Computed values

Within r2SCAN+rVV10, CuSb2F12 (P-1) is found to have a mean phonon frequency (Cu) of 208 cm-1, a mean phonon frequency (Sb) of 242 cm-1 and a mean phonon frequency (F) of 327 cm-1.

Within DFT-r2SCAN, NaP2S6Sc (Fdd2, no. 43) (temperature: 600 K) is found to have a lattice thermal conductivity within one 100 nm grain (a) of 0.43 W/(m K), a lattice thermal conductivity within one 100 nm grain (b) of 0.67 W/(m K) and a lattice thermal conductivity within one 100 nm grain (c) of 0.90 W/(m K).

Within r2SCAN+rVV10, Ag3TeSe3Br (R3m) (remark: has imaginary modes) is found to have a most imaginary phonon frequency of -19 cm-1 and a highest phonon frequency of 238 cm-1.

Within DFT-r2SCAN, tetrapalladium sulfide (P-421c, no. 114) is found to have a root mean square Fermi speed of 0.29 ×10⁶ m/s, a coupling weighted logarithmic mean phonon energy of 13 meV, a coupling weighted root mean square phonon energy of 17 meV, a lambda times mean square phonon energy of 110 meV², a phonon energy below which half of lambda lies of 13 meV and a highest phonon energy of 40 meV.

Ga2S3 (Cm) (at 300 K) was studied in r2SCAN+rVV10, where its lattice thermal conductivity equals 8.7 W/(m K), its isotopically pure lattice thermal conductivity equals 8.8 W/(m K), its lattice thermal conductivity in 100 nm grains equals 5.1 W/(m K), its lattice thermal diffusivity equals 5.6 mm²/s, its isochoric heat capacity equals 1.56 MJ/(m³ K) and its heat capacity weighted anharmonic linewidth percent of frequency equals 0.88.

Within HSE06 with spin–orbit coupling, valence-band holes in F6MgPd (P-31c, no. 163) (remark: The holes are so heavy that they may hop rather than move in bands, which the calculation assumes) is found to have a highest power factor over relaxation time (300 K) of 19 ×10¹⁰ W/(m K² s), a highest power factor over relaxation time (600 K) of 22 ×10¹⁰ W/(m K² s) and a highest power factor over relaxation time (900 K) of 20 ×10¹⁰ W/(m K² s).

BeCdP4Sn2 (I-4, no. 82) was studied in DFT-r2SCAN, where its strongest infrared line equals 478 cm-1, its strongest infrared line's intensity equals 1031 km/mol, its total infrared intensity equals 2829 km/mol and its highest polar longitudinal frequency equals 528 cm-1.

Within HSE06 with spin–orbit coupling, holes in SrZr(PO4)2 (P-1) is found to have a Seebeck coefficient at 900 K (doping 1e+18 per cm³) of 834 μV/K, a Seebeck coefficient at 900 K (doping 1e+19 per cm³) of 636 μV/K, a Seebeck coefficient at 900 K (doping 1e+20 per cm³) of 438 μV/K and a Seebeck coefficient at 900 K (doping 1e+21 per cm³) of 243 μV/K.

Sc2TiN3 (I4/mmm) was studied in DFT-r2SCAN, where its plasma energy equals 5.0 eV, its root mean square Fermi speed equals 0.68 ×10⁶ m/s, its coupling weighted logarithmic mean phonon energy equals 35 meV, its coupling weighted root mean square phonon energy equals 44 meV, its lambda times mean square phonon energy equals 840 meV² and its phonon energy below which half of lambda lies equals 37 meV.

Within DFT-r2SCAN, indium(III) selenide (I41md, no. 109) is found to have a refractive indices for light polarised (across c) of 2.316 and a refractive indices for light polarised (along c) of 2.247.

O3SiV (C2/c, no. 15) (temperature: 300 K) was studied in r2SCAN+U, where its lattice thermal conductivity equals 20 W/(m K), its isotopically pure lattice thermal conductivity equals 20 W/(m K), its lattice thermal conductivity in 100 nm grains equals 11 W/(m K), its lattice thermal diffusivity equals 7.7 mm²/s, its isochoric heat capacity equals 2.59 MJ/(m³ K) and its heat capacity weighted anharmonic linewidth percent of frequency equals 0.70.

Valence-band holes in hexagonal GST124 (R-3m, no. 166) was studied in HSE06 with spin–orbit coupling, where its Seebeck coefficient at 600 K (doping 1e+18 per cm³) equals 193 μV/K, its Seebeck coefficient at 600 K (doping 1e+19 per cm³) equals 281 μV/K, its Seebeck coefficient at 600 K (doping 1e+20 per cm³) equals 173 μV/K and its Seebeck coefficient at 600 K (doping 1e+21 per cm³) equals 58 μV/K.